First-principles data

## bare rutile TiO2(110), C atom (in CH3O; bonded to 3 H and O) of the adsorbed product of the step MeOH → OMe* + H* (MeOH dissociates at a bond to H), coverage 0.87 per nm²
r²SCAN ΔSCF on r²SCAN+rVV10 geometries results
remark: the product may have lower forms
C 1s BE (vs. E_vac of the adsorbate-free surface, one-point calibration to experiment): 291.93 eV

## bare Al(111), C atom (bonded to 2 H, O and C; one of 4 alike) of intact adsorbed Si(OEt)4, coverage 0.91 per nm²
RPBE ΔSCF on r²SCAN+rVV10 geometries results
remark: its lab check passed, but had no case like this; the hole is probably overscreened in this small cell
C 1s core-level binding energy relative to EF (calibrated against one experimental peak): 287.50 eV